formula; space group; system; experimental value; method; remark; result
the 180° domain wall on (110) in polar orthorhombic (Pca21) HfO2; -; a twin that exchanges a and b, by the operation (b,-a,-c); -; HSE06 on r²SCAN+rVV10 geometries; not checked against measurements; "theoretical Eg (of a single domain, on the supercell's k-mesh) 6.1 eV; theoretical Eg (with the walls, on the supercell's k-mesh) 6.0 eV; valence-band offset relative to a single domain 0.03 eV; conduction band edge relative to a single domain's -0.08 eV"
wurtzite AlN doped with 16.7% Sc on the cation sites; -; (0001) film at -1% biaxial strain, one quasi-random Al40Sc8N48 cell, uniform polarization reversal through the layered hexagonal structure; -; HSE06 on r²SCAN+rVV10 geometries; -; theoretical Eg (at the transition state) 3.2 eV
polar orthorhombic (Pca21) ZrO₂ with Ba on 9.38% of the cation sites and compensating vacancies on 4.69% of the O sites; -; stress-free, one quasi-random Zr29Ba3O61 cell, lowest unconstrained path found for polarization reversal in 32 formula units; -; HSE06 on r²SCAN+rVV10 geometries; "the polar phase is strongly distorted; the saddle is unconfirmed"; theoretical Eg (at the transition state) 5.1 eV
layered hexagonal (held flat) GaN; -; stress-free; -; DFT-PBEsol; the same calculation in HSE06 missed its lab check; theoretical Eg 1.4 eV
layered hexagonal phase of AlN containing zinc at 16.7% and zirconium at 16.7% of the cation sites, constrained to stay flat; -; stress-free, one quasi-random Al32Zn8Zr8N48 cell; -; HSE06 on r²SCAN+rVV10 geometries; this method missed its lab check; theoretical Eg (counting any defect levels) 1.6 eV
wurtzite AlN co-doped with Sr (25% of cation sites) and Ti (25% of cation sites); -; stress-free, one quasi-random Al24Sr12Ti12N48 cell; -; DFT (LDA); the same calculation in HSE06 missed its lab check; theoretical Eg (counting any defect levels) 1.2 eV
tetragonal (P42/nmc) ZrO₂ doped with 6.25 at.% Ce (cation basis); -; clamped to the polar phase's (111) plane at -3% biaxial strain, in its own lowest orientation, one quasi-random Zr30Ce2O64 cell; -; DFT-PBEsol; "not checked against measurements; the tetragonal cell is distorted, and is tetragonal only on average"; theoretical Eg (counting any defect levels) 2.3 eV
polar orthorhombic (Pca21) ZrO2 with Mg on 3.12% of the cation sites and compensating vacancies on 1.56% of the O sites; -; (111) film at +3% biaxial strain, one quasi-random Zr31MgO63 cell; -; HSE06 on r²SCAN+rVV10 geometries; "not checked against measurements; the polar phase is strongly distorted"; theoretical Eg (counting any defect levels) 5.2 eV
polar orthorhombic (Pca21) HfO₂ with Ca on 3.12% of the cation sites and compensating vacancies on 1.56% of the O sites; -; (001) film at +2% biaxial strain, one quasi-random Hf31CaO63 cell, uniform polarization reversal with oxygen crossing the cation planes, through Pbcm; -; HSE06 on r²SCAN+rVV10 geometries; -; theoretical Eg (at the transition state) 4.7 eV
rutile-structured TiO₂ with Ti-site co-substitution of 1 Be and 2 Sb per 8-f.u. supercell; -; lowest arrangement found, stress-free, space group P1; -; HSE06 on r²SCAN+rVV10 geometries; "not checked against measurements; the rutile cell is partly reconstructed"; theoretical Eg 3.5 eV
rutile TiO2 with 2 Er for Ti and 1 O vacancy in 16 formula units; -; lowest arrangement found, stress-free, space group P1; -; HSE06 on r²SCAN+rVV10 geometries; "not checked against measurements; the rutile cell can't hold a distortion that may lower it; 4f levels left out"; theoretical Eg 3.7 eV
polar orthorhombic (Pca21) Hf₀.₅Zr₀.₅O₂ with Cd on 6.25% of the cation sites and compensating vacancies on 3.12% of the O sites; -; stress-free, one quasi-random Hf15Zr15Cd2O62 cell, uniform polarization reversal with the polar and spacer layers swapping roles; -; HSE06 on r²SCAN+rVV10 geometries; -; theoretical Eg (at the transition state) 4.9 eV
rutile NiF₂; P4₂/mnm; -; band gap 9.0 eV; RPBE//rev-vdW-DF2; "open d shells are described poorly without a U; on a k-mesh that can miss the band edges"; theoretical Eg 1.6 eV
polar orthorhombic HfO₂ with Si substituting for 6.25% of the cations; -; clamped to the polar phase's (111) plane at -1% biaxial strain, in its own lowest orientation, one quasi-random Hf30Si2O64 cell; -; HSE06 on r²SCAN+rVV10 geometries; not checked against measurements; theoretical Eg (counting any defect levels) 6.0 eV
rocksalt AlN co-doped with 4.17% Hf on the cation sublattice and 4.17% C on the anion sublattice; -; stress-free, one quasi-random Al46Hf2C2N46 cell; -; DFT (LDA); the same calculation in HSE06 missed its lab check; theoretical Eg (counting any defect levels) 3.0 eV
HfO₂:Sn (25 cat%) in the monoclinic P21/c phase; -; stress-free, one quasi-random Hf24Sn8O64 cell; -; HSE06 on r²SCAN+rVV10 geometries; not checked against measurements; theoretical Eg (counting any defect levels) 4.9 eV
wurtzite AlN doped with 33.3% Er on the cation sites; -; stress-free, one quasi-random Al32Er16N48 cell; -; DFT-HSE06; "this method missed its lab check; 4f levels left out"; theoretical Eg (counting any defect levels) 4.0 eV
wurtzite GaN with Gd on 16.7% of the cation sites; -; (0001) film at -3% biaxial strain, one quasi-random Ga40Gd8N48 cell; -; HSE06 on r²SCAN+rVV10 geometries; "this method missed its lab check; 4f levels left out"; theoretical Eg (counting any defect levels) 3.1 eV
layered hexagonal (held flat) GaN with Zn on 16.7% of the cation sites and Si on 16.7% of the cation sites; -; stress-free, one quasi-random Ga32Zn8Si8N48 cell; -; HSE06 on r²SCAN+rVV10 geometries; this method missed its lab check; theoretical Eg (counting any defect levels) 2.5 eV
wurtzite AlN co-doped with Mg (25% of cation sites) and Ta (12.5% of cation sites); -; (0001) film at -2% biaxial strain, one quasi-random Al30Mg12Ta6N48 cell; -; r²SCAN+rVV10; the same calculation in HSE06 missed its lab check; theoretical Eg (counting any defect levels) 1.8 eV
P21/c HfO₂ co-doped with 6.25% La on the cation sublattice and 3.12% F on the anion sublattice; -; stress-free, one quasi-random Hf30La2O62F2 cell; -; DFT-PBEsol; not checked against measurements; theoretical Eg (counting any defect levels) 4.1 eV
rutile TiO2 with 2 V for Ti and 2 N for O in 8 formula units; -; lowest arrangement found, stress-free, space group P1; -; HSE06 on r²SCAN+rVV10 geometries; not checked against measurements; theoretical Eg 2.8 eV
wurtzite ZnO co-doped with Li (25% of cation sites) and Ga (25% of cation sites); -; stress-free, one quasi-random Zn24Li12Ga12O48 cell; -; DFT (LDA); the same calculation in HSE06 missed its lab check; theoretical Eg (counting any defect levels) 0.8 eV
16-formula-unit anatase TiO₂ supercell with 1 Te substituted for Ti; -; stress-free, space group C2; -; HSE06 on r²SCAN+rVV10 geometries; "not checked against measurements; functionals give different space groups"; theoretical Eg 1.7 eV
wurtzite AlN with Ca on 8.33% of the cation sites and Si on 8.33% of the cation sites; -; (0001) film at +2% biaxial strain, one quasi-random Al40Ca4Si4N48 cell; -; DFT-PBEsol; the same calculation in HSE06 missed its lab check; theoretical Eg (counting any defect levels) 2.8 eV
SrTiO₃ in its perovskite form; -; (110) film at -1% biaxial strain, space group Imm2; -; DD-PBE0 on r²SCAN+rVV10 geometries; not checked against measurements; theoretical Eg 3.4 eV
wurtzite AlN co-doped with Mg (25% of cation sites) and Ti (25% of cation sites); -; stress-free, one quasi-random Al24Mg12Ti12N48 cell, lowest unconstrained path found for polarization reversal in 48 formula units; -; HSE06 on r²SCAN+rVV10 geometries; -; theoretical Eg (at the transition state) 2.1 eV
Y-doped rocksalt AlN with 33.3% of the cation sites substituted; -; stress-free, one quasi-random Al32Y16N48 cell; -; HSE06 on r²SCAN+rVV10 geometries; this method missed its lab check; theoretical Eg (counting any defect levels) 2.9 eV
Pca2₁ ZrO₂ with 6.25% Ga on cation sites and 3.12% F on anion sites; -; stress-free, one quasi-random Zr30Ga2O62F2 cell, uniform polarization reversal with oxygen crossing the cation planes, through Pbcm; -; HSE06 on r²SCAN+rVV10 geometries; -; theoretical Eg (at the transition state) 5.5 eV
monoclinic (P21/c) Hf0.5Zr0.5O2 with La on 6.25% of the cation sites, compensating vacancies on 1.56% of the O sites and uncompensated vacancies on 1.56% of the O sites; -; stress-free, one quasi-random Hf15Zr15La2O62 cell; -; DFT-r2SCAN; not checked against measurements; theoretical Eg (counting any defect levels) 0.6 eV
perovskite (SrTiO₃)_4 cell with Mg occupying 1 and Nb occupying 2 of the Ti positions; -; lowest arrangement found, stress-free, space group P1; -; HSE06 on r²SCAN+rVV10 geometries; not checked against measurements; theoretical Eg 3.3 eV
monoclinic (P21/c) Hf0.5Zr0.5O2 with Ca on 3.12% of the cation sites and compensating vacancies on 1.56% of the O sites; -; clamped to the polar phase's (001) plane at +1% biaxial strain, in its own lowest orientation, one quasi-random Zr16Hf15CaO63 cell; -; DFT-PBEsol; not checked against measurements; theoretical Eg (counting any defect levels) 3.8 eV